Relaxed structures from a DFT study of a Ga vacancy near the interface of Al2O3 on As-terminated In0.5Ga0.5As(001)

They can include metastable forms and reference structures, such as a clean host or a free molecule. Learned potentials proposed many of the starting structures, and made any amorphous part.

A periodic cell (Al58As56Ga23H4In24O81, charge +2, net moment 1 μB), relaxed in r2SCAN:
246
Lattice="11.849 0 0 0 11.7451 0 -0.5169 -0.4714 31.2563" pbc="T T T"
As 7.945 2.056 0.216
As 4.157 4.733 0.231
As 0.939 0.751 0.27
As 8.175 7.748 0.281
As 10.729 4.939 0.438
H 5.252 5.781 0.359
As 0.744 6.605 0.497
As 9.632 9.736 0.636
As 4.006 9.947 0.643
In 0.007 2.832 1.576
In 5.794 3.021 1.693
In 6.012 8.69 1.707
Ga 8.574 0.058 1.758
Ga 2.668 11.705 1.757
Ga 2.646 5.753 1.904
Ga 9.082 6.008 1.915
In 11.719 8.686 1.905
As 4.198 1.442 3.107
As 10.134 1.466 3.112
As 7.458 4.491 3.125
As 4.18 7.297 3.148
As 1.465 4.187 3.337
As 1.469 10.189 3.305
As 7.367 10.263 3.301
As 10.208 7.369 3.563
Ga 8.763 2.913 4.611
In 5.735 0.005 4.709
In 11.666 -0.022 4.672
Ga 2.924 2.854 4.748
In 5.795 5.842 4.673
Ga 2.877 8.748 4.728
In -0.057 5.732 4.829
Ga 8.761 8.85 4.849
As 1.495 1.388 6.15
As 7.405 1.462 6.125
As 10.091 4.311 6.194
As 4.262 4.353 6.195
As 1.534 7.283 6.206
As 7.354 7.321 6.189
As 4.198 10.243 6.192
As 10.152 10.292 6.254
In -0.099 2.862 7.635
Ga 8.74 5.838 7.635
Ga 2.835 -0.045 7.664
Ga 8.762 0.019 7.652
In 5.864 2.904 7.686
Ga 2.879 5.822 7.658
In -0.081 8.767 7.678
In 5.796 8.79 7.691
As 4.219 1.437 9.116
As 10.146 1.434 9.132
As 1.483 4.365 9.092
As 4.214 7.288 9.135
As 10.117 7.298 9.1
As 7.412 10.283 9.113
As 7.436 4.39 9.172
As 1.494 10.256 9.157
In -0.112 -0.018 10.625
In 5.834 -0.003 10.61
Ga 2.859 2.927 10.568
Ga 8.84 2.922 10.615
In -0.174 5.777 10.561
In 5.784 5.829 10.632
Ga 2.858 8.76 10.593
Ga 8.776 8.807 10.574
As 1.404 7.287 11.976
As 7.411 7.318 12.031
As 4.264 10.219 12.039
As 1.485 1.507 12.055
As 7.442 1.496 12.066
As 4.197 4.341 12.11
As 10.14 10.26 12.077
As 10.224 4.29 12.175
Ga 2.852 -0.025 13.404
Ga 2.768 5.878 13.441
Ga 8.846 0.083 13.526
Ga 8.732 5.792 13.453
In -0.149 8.716 13.518
In 5.833 2.883 13.61
In 5.903 8.818 13.565
In 0.038 2.877 13.779
As 4.074 7.369 14.814
As 1.436 10.329 14.811
As 10.03 7.219 14.923
As 4.189 1.361 14.957
As 7.518 10.375 14.957
As 7.358 4.479 15.071
As 10.191 1.457 15.21
As 1.58 4.567 15.281
Ga 2.875 8.977 16.28
In 5.685 -0.16 16.421
In 5.42 5.789 16.374
Ga 8.827 8.825 16.379
Ga 8.726 3.02 16.522
In -0.086 -0.19 16.625
In 11.555 5.923 16.605
As 3.492 3.738 16.743
As 6.566 7.955 17.489
As 0.824 8.085 17.572
As 2.212 0.385 17.741
H 8.355 0.458 17.824
As 7.27 1.509 17.808
As 4.711 9.63 17.891
As 10.682 9.527 17.997
As 10.005 4.513 18.242
H 1.188 7.836 19.022
Al 2.88 3.879 19.167
O 9.546 -0.286 19.71
O 1.331 4.591 19.69
O 6.857 5.81 19.748
Al -0.205 3.649 19.848
O -0.014 1.863 19.883
Al 8.609 5.651 19.948
Al 6.89 7.775 19.88
Al 1.563 0.91 19.987
O 2.785 2.393 20.225
O 6.916 9.536 20.2
Al 7.402 1.726 20.261
O 3.797 5.053 20.283
O 4.437 0.242 20.4
O 8.738 7.417 20.377
Al 10.374 0.991 20.463
O 9.111 2.287 20.497
Al 8.289 10.615 20.501
Al 5.577 10.723 20.606
O 5.94 2.737 20.664
Al 4.372 1.857 20.806
Al 5.426 5.654 20.758
O 7.07 0.107 20.915
Al 2.111 5.743 20.93
O 5.411 7.416 21.026
O 1.131 -0.161 21.292
O 2.627 7.401 21.374
O 0.357 6.309 21.544
O 11.136 3.752 21.592
O 8.703 4.898 21.58
Al 9.825 8.18 21.629
O -0.317 8.813 21.81
O 9.119 9.813 21.845
Al 9.288 3.264 21.993
Al 4.123 8.214 21.992
O 4.713 9.924 22.014
O 10.478 0.693 22.249
O 6.162 5.069 22.329
Al 1.069 7.76 22.348
Al 0.642 10.323 22.342
Al 6.068 3.283 22.422
O 1.991 4.725 22.436
O 7.694 2.478 22.54
O 4.258 2.615 22.476
Al 0.169 4.928 22.591
Al 7.864 5.848 22.882
Al 2.684 3.253 22.972
O 9.255 7.097 22.957
O 1.919 9.304 23.002
Al 9.713 10.794 23.182
Al 11.369 1.813 23.31
O 1.198 2.429 23.373
Al 4.743 10.897 23.555
O 5.833 0.694 23.691
O 10.012 2.927 23.659
O 4.071 7.633 23.708
O 11.385 10.65 23.784
Al 7.427 1.412 23.947
O 8.431 -0.04 23.96
O 3.493 0.441 24.132
O 1.207 7.213 24.063
O 7.054 7.013 24.181
O 6.043 3.095 24.265
O 8.249 4.788 24.345
O 11.422 5.083 24.285
O 6.096 9.966 24.364
Al 4.602 1.849 24.458
O 9.027 9.378 24.508
Al 8.781 7.654 24.589
Al 2.549 8.483 24.552
O 3.215 3.257 24.697
Al 5.373 7.125 24.77
O 3.725 9.887 24.847
Al 9.904 4.248 24.867
Al 7.688 10.39 24.941
O -0.113 1.317 24.997
Al 6.638 4.541 25.097
Al 1.426 2.294 25.275
O 5.098 5.425 25.283
Al 0.773 6.018 25.304
Al -0.184 11.361 25.369
Al 2.977 -0.384 25.677
O 7.86 1.603 25.75
Al 3.599 4.575 25.867
O 2.425 5.815 25.943
O 9.54 6.882 25.924
O 1.304 10.665 25.942
Al 5.292 9.785 25.98
O 2.415 1.22 26.298
O 4.914 1.881 26.266
O 0.908 3.596 26.282
O 5.312 8.024 26.309
O 2.191 8.355 26.33
O 9.816 3.395 26.41
O 10.265 -0.062 26.456
Al 9.501 1.589 26.541
O 7.085 10.203 26.583
Al 6.536 2.235 26.75
O 6.786 4.001 26.743
O 0.255 6.63 26.891
O 4.376 11.027 26.884
Al 10.545 7.462 27.225
O 11.111 9.161 27.263
Al 1.096 9.471 27.348
Al 3.463 1.959 27.547
O 3.488 3.778 27.477
Al 2.091 6.886 27.48
Al 1.048 3.581 28.013
Al 5.177 7.528 28.034
Al 10.582 10.739 27.971
Al 9.651 3.629 28.248
O 3.798 6.438 28.236
Al 7.655 9.941 28.247
O 9.347 1.85 28.317
Al 6.724 4.754 28.345
O 8.364 8.382 28.348
O 6.869 1.924 28.411
O 6.556 6.492 28.439
O 0.411 11.049 28.4
O 1.818 2.057 28.631
Al 4.72 11.146 28.646
O 11.294 4.017 28.707
O 1.632 5.214 28.72
O 1.737 8.357 28.695
O 9.016 11.033 28.719
O 8.432 4.821 28.761
O 10.296 6.677 28.824
O 4.66 9.053 28.789
O 4.418 1.254 28.911
Al 3.584 4.814 28.994
O 6.509 11.084 29.015
Al 8.404 6.782 29.077
Al 7.986 0.731 29.187
O 5.398 4.003 29.221
O 2.925 10.953 29.164
Al 1.509 0.388 29.349
Al -0.16 5.643 29.39
Al 3.028 9.198 29.561
Al 5.653 2.264 29.69
H 9.537 9.439 30.46

A periodic cell (Al58As56Ga23H4In24O81, charge +3), relaxed in r2SCAN:
246
Lattice="11.849 0 0 0 11.7451 0 -0.5169 -0.4714 31.2563" pbc="T T T"
As 7.901 2.066 0.119
As 4.163 4.833 0.207
H 5.224 5.923 0.229
As 0.677 6.696 0.21
As 8.343 7.909 0.216
As 0.934 0.746 0.341
As 10.7 5.024 0.381
As 9.775 9.929 0.589
As 3.798 9.579 0.951
In 6.287 9.055 1.404
In 0.053 2.966 1.525
In 5.808 3.164 1.597
Ga 8.628 0.228 1.731
Ga 2.523 5.935 1.685
In -0.001 8.777 1.775
Ga 2.66 0.026 1.871
Ga 9.181 6.148 1.915
As 3.926 7.75 2.749
As 7.468 4.685 3.025
As 4.231 1.614 3.065
As 10.127 1.711 3.073
As 1.484 4.406 3.258
As 7.419 10.468 3.277
As 1.348 10.389 3.374
As 10.283 7.587 3.506
Ga 8.78 3.166 4.594
In 5.942 6.152 4.57
In 5.78 0.232 4.678
In 11.645 0.304 4.689
Ga 2.973 3.114 4.66
Ga 2.823 9 4.704
In -0.002 5.952 4.788
Ga 8.87 9.102 4.798
As 1.553 1.691 6.115
As 7.435 1.714 6.1
As 4.296 4.721 6.06
As 7.424 7.629 6.15
As 4.226 10.48 6.145
As 10.132 4.565 6.166
As 1.562 7.519 6.198
As 10.187 10.57 6.255
Ga 2.903 0.253 7.614
In -0.029 3.163 7.631
In 5.915 3.257 7.588
Ga 8.812 6.117 7.606
Ga 8.809 0.309 7.656
Ga 2.957 6.141 7.657
In -0.008 9.066 7.657
In 5.859 9.098 7.67
As 4.293 1.772 9.044
As 10.216 1.73 9.125
As 1.563 4.685 9.081
As 7.49 4.69 9.132
As 10.179 7.608 9.07
As 1.565 10.58 9.126
As 7.478 10.574 9.121
As 4.285 7.629 9.151
Ga 2.95 3.245 10.537
In -0.062 6.152 10.545
In -0.035 0.283 10.627
In 5.924 0.358 10.569
Ga 8.912 3.243 10.589
In 5.89 6.168 10.611
Ga 8.875 9.114 10.586
Ga 2.949 9.16 10.611
As 1.55 1.852 12.033
As 7.51 7.646 12.046
As 1.475 7.712 11.983
As 7.566 1.79 12.064
As 10.307 4.65 12.111
As 4.296 4.671 12.066
As 10.25 10.558 12.12
As 4.347 10.672 12.082
Ga 2.848 6.236 13.344
Ga 2.925 0.447 13.481
In 5.982 3.244 13.546
Ga 8.894 6.158 13.46
In 6.014 9.214 13.534
Ga 8.964 0.375 13.577
In 0.043 3.205 13.711
In 0.006 9.132 13.657
As 4.183 7.714 14.723
As 7.593 4.722 15.019
As 10.184 7.547 15.003
As 1.675 10.74 14.97
As 7.568 10.73 15.019
As 4.3 1.941 15.086
As 1.629 4.909 15.104
As 10.362 1.716 15.251
In 5.706 6.163 16.103
Ga 3.055 9.209 16.326
As 3.602 4.086 16.365
Ga 8.997 9.218 16.43
In 5.725 0.228 16.551
Ga 8.864 3.223 16.557
In -0.19 6.155 16.704
In 0.293 0.303 16.814
As 6.735 8.171 17.53
As 1.016 8.341 17.569
H 8.428 0.676 17.837
As 7.373 1.759 17.885
As 4.898 9.85 17.922
As 10.946 9.879 18.046
As 2.576 1.11 18.18
As 10.158 4.558 18.271
Al 2.815 3.577 18.788
H 1.431 8.147 19.01
O 1.372 4.247 19.642
O 6.845 5.644 19.656
O 9.4 11.251 19.704
O -0.12 1.616 19.886
Al -0.203 3.411 19.898
Al 8.601 5.508 19.935
Al 6.818 7.581 19.916
O 3.801 4.709 20.044
Al 1.475 0.747 20.304
Al 10.256 0.793 20.415
Al 7.298 1.625 20.388
O 8.667 7.259 20.403
O 6.806 9.303 20.365
O 9.052 2.121 20.484
Al 8.15 10.422 20.525
O 4.296 0.06 20.629
Al 5.392 5.353 20.637
Al 5.436 10.524 20.597
O 5.784 2.578 20.712
O 6.944 -0.059 20.83
Al 2.153 5.391 20.894
Al 4.204 1.679 21.002
O 5.305 7.126 20.968
O 2.427 1.95 21.287
O 2.559 7.106 21.315
O 0.825 11.202 21.253
O 8.691 4.684 21.53
O 0.386 5.85 21.62
O 11.118 3.428 21.652
Al 9.66 7.994 21.731
O 11.41 8.405 21.818
O 9.055 9.677 21.88
Al 9.266 3.058 22.009
Al 4.026 7.937 21.97
O 4.594 9.654 21.998
O 10.37 0.58 22.226
O 6.147 4.869 22.272
Al 0.988 7.373 22.339
Al 0.478 9.927 22.324
O 2.244 4.54 22.448
O 7.623 2.216 22.478
Al 6.027 3.099 22.491
O 4.356 2.431 22.68
Al 2.607 2.898 22.834
Al 0.355 4.475 22.756
Al 7.806 5.556 22.833
O 1.822 9.002 22.945
O 8.952 6.936 22.997
Al 9.679 10.839 23.032
Al 11.33 1.735 23.228
O 0.91 2.77 23.459
Al 4.646 10.669 23.524
O 9.919 2.691 23.733
O 3.944 7.407 23.714
O 11.205 10.319 23.735
O 5.8 0.457 23.779
O 8.358 -0.29 23.973
Al 7.384 1.22 23.985
O 3.418 0.236 24.125
O 1.065 7.03 24.126
O 8.242 4.553 24.274
O 5.973 9.68 24.323
O 6.117 2.929 24.354
O 11.365 4.904 24.359
Al 4.549 1.647 24.452
O 6.868 6.508 24.467
Al 2.425 8.279 24.533
O 0.184 0.916 24.637
O 3.05 2.93 24.705
Al 8.595 7.3 24.719
O 8.815 8.986 24.786
O 3.613 9.68 24.841
Al 9.856 4.083 24.896
Al 5.151 6.87 24.854
Al 7.566 10.121 24.895
Al 6.579 4.552 25.066
Al 1.406 2.091 25.29
O 4.866 5.163 25.282
Al -0.202 11.104 25.251
Al 0.567 5.922 25.415
Al 2.886 11.153 25.678
O 7.85 1.427 25.755
Al 3.401 4.306 25.822
O 9.557 6.537 25.939
O 1.234 10.394 25.921
O 2.211 5.539 25.994
Al 5.174 9.588 25.96
O 4.863 1.678 26.257
O 2.098 8.093 26.331
O 10.398 -0.05 26.417
O 2.345 0.967 26.361
O 0.744 3.212 26.399
O 5.175 7.836 26.358
O 9.733 3.262 26.455
O 6.91 10.08 26.548
Al 9.439 1.479 26.584
Al 6.486 2.171 26.624
O 6.743 3.948 26.715
O 4.224 10.748 26.953
O 0.134 6.446 27.151
O 11.053 9.056 27.24
Al 10.209 7.473 27.289
Al 1.051 9.245 27.359
Al 3.433 1.733 27.535
O 3.419 3.543 27.453
Al 2.09 6.671 27.495
Al 10.626 10.684 27.91
Al 0.983 3.319 28.098
Al 5.103 7.367 28.084
O 8.438 8.197 28.081
Al 7.65 9.782 28.117
O 3.768 6.236 28.216
O 6.825 1.754 28.287
Al 9.594 3.51 28.285
Al 6.664 4.627 28.336
O 9.318 1.715 28.369
O 6.516 6.382 28.511
O 0.449 10.851 28.453
O 8.991 10.903 28.557
O 1.819 1.845 28.725
O 11.237 3.928 28.717
O 1.645 4.981 28.696
O 1.748 8.18 28.725
Al 4.689 10.919 28.692
O 8.353 4.682 28.799
O 10.146 6.578 28.843
O 4.396 1.032 28.901
Al 3.53 4.603 28.942
O 4.625 8.843 28.938
Al -0.15 5.663 28.954
O 6.514 10.87 29.019
Al 7.935 0.582 29.101
Al 8.334 6.653 29.065
O 5.341 3.822 29.174
Al 1.529 0.191 29.431
O 2.958 10.742 29.437
Al 5.64 2.084 29.578
Al 2.995 8.971 29.7
H 9.637 9.671 30.406

A periodic cell (Al58As56Ga23H4In24O81, charge +3), relaxed in r2SCAN:
246
Lattice="11.849 0 0 0 11.7451 0 -0.5169 -0.4714 31.2563" pbc="T T T"
As 7.96 2.093 0.158
As 4.155 4.787 0.202
As 0.634 6.62 0.235
As 8.316 7.874 0.203
As 0.912 0.722 0.313
H 5.232 5.853 0.321
As 10.649 4.939 0.352
As 9.747 9.882 0.589
As 3.758 9.55 0.958
In 6.242 8.99 1.407
In 0.001 2.902 1.535
In 5.754 3.07 1.606
Ga 8.61 0.172 1.735
Ga 2.491 5.861 1.687
In 11.79 8.691 1.788
Ga 9.124 6.063 1.882
Ga 2.594 11.707 1.873
As 3.891 7.686 2.718
As 7.412 4.597 3.012
As 4.168 1.521 3.063
As 10.093 1.631 3.088
As 1.438 4.33 3.249
As 7.381 10.4 3.262
As 1.286 10.303 3.364
As 10.211 7.487 3.493
Ga 8.708 3.065 4.589
In 5.888 6.008 4.605
In 5.707 0.115 4.67
In 11.572 0.187 4.701
Ga 2.89 3.002 4.658
Ga 2.755 8.893 4.683
In 11.766 5.843 4.779
Ga 8.792 8.993 4.786
As 1.47 1.573 6.112
As 7.356 1.6 6.078
As 4.208 4.588 6.053
As 7.346 7.524 6.143
As 4.148 10.358 6.125
As 10.051 4.455 6.156
As 1.484 7.405 6.172
As 10.101 10.449 6.247
Ga 2.811 0.11 7.6
Ga 8.708 0.178 7.641
In 11.709 3.024 7.628
In 5.808 3.101 7.576
Ga 2.848 5.996 7.637
Ga 8.716 5.99 7.601
In -0.107 8.926 7.641
In 5.749 8.957 7.666
As 4.196 1.609 9.033
As 10.09 1.594 9.117
As 1.47 4.522 9.061
As 7.363 4.552 9.094
As 4.178 7.463 9.123
As 10.082 7.469 9.056
As 1.471 10.428 9.102
As 7.362 10.448 9.096
Ga 2.839 3.057 10.533
In -0.171 5.979 10.518
Ga 8.745 8.974 10.547
In -0.128 0.144 10.587
In 5.801 0.192 10.581
Ga 8.738 3.092 10.566
In 5.741 5.975 10.601
Ga 2.821 8.962 10.583
As 1.429 1.695 12.03
As 10.15 4.478 12.036
As 1.404 7.475 11.962
As 7.355 7.489 11.984
As 10.126 10.428 12.036
As 7.36 1.687 12.092
As 4.139 4.503 12.079
As 4.206 10.472 12.05
Ga 8.753 5.998 13.362
Ga 2.754 0.205 13.455
Ga 8.84 0.258 13.481
Ga 2.598 5.919 13.459
In -0.161 8.895 13.501
In 5.808 8.972 13.509
In 5.733 3.104 13.651
In -0.032 3.187 13.669
As 4.017 7.436 14.821
As 1.483 10.44 14.84
As 7.558 10.453 14.85
As 10.037 7.369 14.9
As 7.479 4.558 14.997
As 10.241 1.619 15.114
As 4.156 1.561 15.162
As 1.619 4.499 15.203
In 5.977 6.357 16.055
Ga 8.95 9.04 16.348
In 5.83 -0.067 16.351
In -0.191 5.954 16.395
Ga 2.918 9.081 16.352
Ga 8.852 3.135 16.536
In -0.034 -0.002 16.571
As 0.851 8.141 17.499
As 3.721 2.043 17.642
As 6.777 8.246 17.575
H 8.574 0.57 17.747
As 7.415 1.544 17.73
As 4.8 9.803 17.905
As 2.21 0.194 18.017
As 10.789 9.673 17.963
As 10.086 4.622 18.188
H 1.194 7.865 18.949
Al 2.854 3.686 19.297
O 1.342 4.492 19.748
O 6.844 5.784 19.712
O 9.486 11.376 19.735
O -0.046 1.823 19.907
Al -0.25 3.634 19.853
Al 8.609 5.603 19.928
Al 6.879 7.695 19.951
Al 1.529 0.902 20.206
Al 7.372 1.665 20.17
O 3.82 4.955 20.214
O 6.863 9.43 20.332
Al 10.308 0.963 20.389
O 8.723 7.361 20.419
O 4.32 0.151 20.541
O 9.056 2.237 20.473
Al 8.217 10.538 20.519
O 2.713 2.356 20.645
Al 5.486 10.627 20.583
O 5.95 2.659 20.704
Al 5.428 5.546 20.748
O 6.991 0.052 20.819
Al 4.404 1.767 20.901
Al 2.143 5.672 20.976
O 5.379 7.303 21.064
O 2.586 7.355 21.371
O 1.035 -0.194 21.455
O 8.65 4.789 21.524
O 11.033 3.737 21.551
O 0.423 6.081 21.702
Al 9.739 8.113 21.729
O 11.483 8.647 21.844
O 9.084 9.779 21.891
Al 9.296 3.184 22.009
Al 4.082 8.114 22.025
O 4.665 9.82 22.029
O 10.425 0.681 22.191
O 6.166 4.964 22.327
Al 1.02 7.599 22.424
Al 0.597 10.165 22.369
Al 6.124 3.177 22.485
O 2.296 4.772 22.511
O 7.735 2.365 22.609
O 4.356 2.484 22.593
Al 0.358 4.586 22.687
Al 2.715 3.144 22.82
Al 7.857 5.668 22.857
O 1.008 2.779 23.015
O 9.056 7.023 22.999
O 1.889 9.2 23.025
Al 9.745 10.946 23.016
Al 11.452 1.762 23.194
Al 4.738 10.791 23.566
O 10.085 2.788 23.7
O 5.87 0.579 23.758
O 4.001 7.541 23.751
O 11.285 10.524 23.753
O 8.446 -0.204 23.999
Al 7.472 1.288 23.996
O 3.502 0.346 24.185
O 1.087 7.234 24.199
O 6.065 3.059 24.336
O 8.316 4.632 24.287
O 6.073 9.799 24.344
O -0.36 4.957 24.358
Al 4.625 1.758 24.457
O 6.947 6.608 24.456
O 0.358 1.084 24.646
Al 2.493 8.43 24.595
O 3.061 3.05 24.687
Al 8.703 7.385 24.719
O 8.923 9.07 24.79
Al 9.951 4.151 24.881
Al 5.228 6.985 24.866
O 3.724 9.792 24.88
Al 7.675 10.198 24.914
Al 6.625 4.636 25.059
O 4.924 5.286 25.302
Al -0.085 11.268 25.27
Al 1.564 2.143 25.411
Al 0.625 6.042 25.418
Al 3.001 11.239 25.733
O 7.907 1.54 25.758
Al 3.461 4.429 25.841
O 9.672 6.629 25.935
O 1.329 10.497 25.922
O 2.268 5.655 25.997
Al 5.286 9.692 25.99
O 4.925 1.783 26.27
O 10.502 0.086 26.42
O 0.845 3.292 26.43
O 5.273 7.942 26.373
O 2.211 8.218 26.387
O 2.456 1.032 26.454
O 9.819 3.353 26.453
Al 9.501 1.586 26.597
O 7.021 10.178 26.563
Al 6.549 2.256 26.658
O 6.796 4.028 26.706
O 4.338 10.842 26.99
O 0.21 6.555 27.165
Al 10.294 7.569 27.302
O 11.128 9.161 27.254
Al 1.126 9.353 27.387
O 3.493 3.643 27.461
Al 2.151 6.773 27.521
Al 3.536 1.835 27.605
Al 10.711 10.792 27.913
Al 1.063 3.417 28.135
Al 5.168 7.464 28.096
O 8.518 8.281 28.084
Al 7.744 9.868 28.138
O 3.835 6.33 28.231
O 6.895 1.838 28.312
Al 9.669 3.606 28.295
Al 6.726 4.72 28.324
O 9.382 1.815 28.377
O 0.543 10.957 28.434
O 6.581 6.472 28.487
O 9.079 11.001 28.56
O 11.312 4.02 28.717
O 1.717 5.083 28.705
Al 4.771 10.991 28.737
O 1.906 1.951 28.776
O 8.417 4.777 28.77
O 10.213 6.663 28.849
O 1.789 8.267 28.758
O 4.488 1.118 28.948
Al 3.603 4.698 28.962
Al -0.082 5.755 28.975
O 4.683 8.93 28.963
O 6.599 10.939 29.039
Al 8.009 0.666 29.131
Al 8.399 6.73 29.06
O 5.418 3.916 29.183
Al 1.604 0.278 29.46
O 3.031 10.827 29.462
Al 5.727 2.183 29.626
Al 3.046 9.048 29.725
H 9.619 9.626 30.408

A periodic cell (Al58As56Ga23H4In24O81, charge +3), relaxed in r2SCAN:
246
Lattice="11.849 0 0 0 11.7451 0 -0.5169 -0.4714 31.2563" pbc="T T T"
As 7.914 2.092 0.2
As 4.129 4.767 0.193
As 0.616 6.609 0.248
As 8.301 7.816 0.212
As 0.939 0.764 0.302
As 10.643 4.918 0.342
H 5.211 5.829 0.317
As 9.71 9.838 0.602
As 3.768 9.569 0.928
In 6.234 8.935 1.43
In 0.004 2.904 1.547
In 5.726 3.074 1.631
Ga 8.59 0.152 1.74
Ga 2.49 5.855 1.686
In 11.763 8.69 1.804
Ga 9.114 6.049 1.88
Ga 2.603 11.704 1.853
As 3.891 7.701 2.681
As 7.413 4.58 3.025
As 4.167 1.504 3.08
As 10.092 1.611 3.085
As 1.442 4.33 3.26
As 7.374 10.374 3.27
As 1.29 10.304 3.351
As 10.213 7.452 3.505
Ga 8.715 3.042 4.595
In 5.715 0.101 4.682
In 11.575 0.175 4.702
Ga 2.889 2.986 4.665
In 5.924 5.958 4.666
Ga 2.761 8.889 4.669
In -0.075 5.829 4.802
Ga 8.798 8.975 4.787
As 1.47 1.558 6.121
As 7.364 1.583 6.09
As 4.207 4.564 6.074
As 4.15 10.344 6.13
As 10.055 4.435 6.168
As 1.5 7.4 6.174
As 7.361 7.516 6.168
As 10.109 10.432 6.249
Ga 2.815 0.094 7.607
In 11.713 3.008 7.642
In 5.815 3.079 7.594
Ga 2.854 5.989 7.649
Ga 8.728 5.973 7.618
In -0.097 8.913 7.647
Ga 8.719 0.16 7.65
In 5.75 8.947 7.679
As 4.2 1.589 9.045
As 10.098 1.576 9.13
As 1.476 4.51 9.071
As 7.37 4.537 9.107
As 4.185 7.45 9.138
As 10.095 7.456 9.067
As 1.478 10.413 9.113
As 7.369 10.432 9.107
Ga 2.847 3.043 10.543
In -0.162 5.965 10.532
In -0.118 0.128 10.602
In 5.809 0.176 10.594
Ga 8.747 3.077 10.578
In 5.751 5.962 10.616
Ga 2.827 8.949 10.598
Ga 8.753 8.958 10.558
As 1.438 1.682 12.045
As 10.158 4.463 12.049
As 1.412 7.461 11.976
As 7.366 7.474 11.999
As 10.135 10.41 12.049
As 7.37 1.671 12.102
As 4.147 4.488 12.09
As 4.215 10.458 12.066
Ga 8.765 5.983 13.38
Ga 2.763 0.193 13.472
Ga 8.85 0.244 13.492
Ga 2.605 5.904 13.472
In -0.153 8.879 13.517
In 5.819 8.959 13.524
In 5.747 3.093 13.66
In -0.024 3.173 13.684
As 4.025 7.42 14.829
As 10.048 7.352 14.921
As 1.487 10.429 14.854
As 7.569 10.443 14.862
As 7.492 4.539 15.013
As 10.249 1.604 15.125
As 4.178 1.55 15.175
As 1.628 4.484 15.218
In 5.982 6.336 16.063
In 5.855 -0.07 16.377
In -0.182 5.934 16.422
Ga 8.96 9.03 16.362
Ga 2.927 9.069 16.357
In -0.028 -0.011 16.591
Ga 8.855 3.108 16.555
As 0.86 8.129 17.513
As 6.781 8.237 17.566
As 3.743 2.033 17.662
H 8.604 0.547 17.768
As 7.446 1.519 17.77
As 4.804 9.792 17.905
As 2.225 0.191 18.02
As 10.796 9.662 17.986
As 10.095 4.587 18.212
H 1.212 7.86 18.963
Al 2.852 3.669 19.303
O 1.331 4.479 19.702
O 6.852 5.773 19.709
O 9.495 11.37 19.749
Al -0.232 3.567 19.854
Al 8.614 5.593 19.935
Al 6.895 7.702 19.935
O -0.026 1.77 19.954
Al 1.551 0.858 20.223
Al 7.416 1.663 20.221
O 3.798 4.938 20.263
O 6.881 9.436 20.326
O 8.737 7.353 20.393
O 4.332 0.148 20.524
Al 10.347 0.89 20.496
O 9.123 2.216 20.494
Al 8.236 10.544 20.558
Al 5.504 10.629 20.587
O 2.696 2.346 20.683
O 5.962 2.677 20.655
Al 5.431 5.551 20.741
O 6.999 0.052 20.85
Al 4.425 1.769 20.863
Al 2.096 5.659 20.941
O 5.386 7.309 21.029
O 1.085 -0.261 21.442
O 2.612 7.306 21.414
O 11.115 3.693 21.591
O 8.684 4.819 21.56
O 0.358 6.202 21.576
Al 9.804 8.108 21.66
O -0.338 8.698 21.881
O 9.107 9.741 21.882
Al 9.293 3.193 21.991
Al 4.114 8.102 22.024
O 4.67 9.813 22.024
O 10.441 0.583 22.278
O 6.175 4.99 22.32
Al 6.113 3.208 22.435
O 2.018 4.628 22.43
Al 1.047 7.627 22.427
Al 0.606 10.19 22.441
O 7.71 2.381 22.54
O 4.371 2.508 22.54
Al 0.199 4.807 22.62
Al 2.677 3.064 22.752
Al 7.863 5.761 22.882
O 9.22 7.02 22.964
O 1.879 9.171 23.083
Al 9.697 10.719 23.222
Al 11.359 1.704 23.316
O 1.17 2.352 23.305
Al 4.725 10.796 23.555
O 5.845 0.579 23.736
O 10.01 2.826 23.655
O 4.06 7.542 23.749
O 11.355 10.561 23.858
O 8.408 -0.122 23.979
Al 7.425 1.345 23.97
O 3.482 0.348 24.118
O 7.044 6.902 24.229
O 1.185 7.062 24.151
O 6.099 3.001 24.294
O 8.264 4.702 24.337
O 11.424 4.966 24.307
Al 4.598 1.769 24.419
O 6.06 9.832 24.369
O 8.984 9.298 24.548
O 3.182 3.156 24.618
Al 8.76 7.575 24.595
Al 2.535 8.362 24.599
Al 5.365 7.051 24.813
Al 9.904 4.142 24.859
O 3.701 9.805 24.879
Al 7.636 10.317 24.936
O -0.064 1.261 24.996
Al 6.651 4.482 25.098
Al 1.48 2.27 25.2
O 5.093 5.334 25.273
Al 0.784 5.81 25.401
Al -0.16 11.32 25.409
Al 2.959 11.294 25.679
O 7.889 1.534 25.765
Al 3.59 4.465 25.805
O 9.591 6.808 25.887
O 2.474 5.759 25.983
Al 5.251 9.722 25.999
O 1.307 10.598 25.996
O 4.917 1.775 26.24
O 0.963 3.602 26.227
O 2.409 1.17 26.268
O 9.835 3.324 26.42
O 5.304 7.963 26.357
O 2.171 8.272 26.373
O 10.318 -0.085 26.511
Al 9.504 1.535 26.58
O 7.024 10.215 26.585
Al 6.535 2.167 26.715
O 6.79 3.936 26.744
O 4.295 10.912 26.96
O 0.255 6.477 27.058
Al 10.519 7.45 27.193
O 11.137 9.113 27.282
O 3.519 3.678 27.433
Al 1.122 9.402 27.399
Al 3.487 1.864 27.509
Al 2.191 6.82 27.501
Al 1.095 3.493 27.982
Al 10.616 10.694 28.008
Al 5.21 7.476 28.084
Al 7.643 9.921 28.225
Al 9.678 3.592 28.261
Al 6.741 4.681 28.344
O 3.853 6.37 28.262
O 8.334 8.351 28.258
O 6.863 1.83 28.376
O 9.36 1.818 28.36
O 6.58 6.424 28.463
O 0.46 10.951 28.47
O 1.828 1.963 28.615
O 11.338 4.011 28.63
O 8.444 4.771 28.742
O 1.727 5.112 28.674
O 1.778 8.269 28.744
Al 4.708 11.046 28.713
O 9.018 10.997 28.708
O 10.237 6.666 28.764
O 4.402 1.168 28.906
O 4.67 8.956 28.914
Al 3.619 4.722 28.95
Al -0.073 5.72 29.024
Al 8.398 6.754 29.011
O 6.502 11.009 29.067
Al 8.004 0.702 29.193
O 5.408 3.922 29.206
Al 1.552 0.314 29.412
O 2.975 10.839 29.408
Al 5.654 2.18 29.647
Al 3.044 9.058 29.698
H 9.6 9.552 30.425
